DFT results

Q: What does DFT-PBEsol give for a neutral vacancy on the Pt sublattice in Pt2Te3 (space group R-3c) (30 atoms per supercell)?
A: The DOS within ~0.4 eV of EF is 0.471 states/eV per atom.

Task: estimate the MACE-MPA-0 (machine-learned potential) result for the (10-11) face of NiCo (space group R-3m) (slab thickness = 8.5 Å).
Answer: surface energy σ 2.5 J m-2

Task: estimate the DFT-r2SCAN result for the (001) surface of YAuSi (space group Pnma) (7.7 Å film) (remark: doubtful: it includes the strain energy of another functional's geometry).
Answer: surface energy σ 1.6 J m-2

Task: estimate the DFT-r2SCAN result for the (010) surface of RuCoNi (space group Pmm2) (12.5 Å film) (remark: doubtful).
Answer: vacuum work function 4.7 eV